HSE06 predicts that Na2LiBe2F7 (space group P-421m) has a computed smallest direct gap of 9.73 eV.
vdW-DF-cx gives YSeCl (space group Pmmn, orthorhombic) a computed smallest direct gap of 2.24 eV.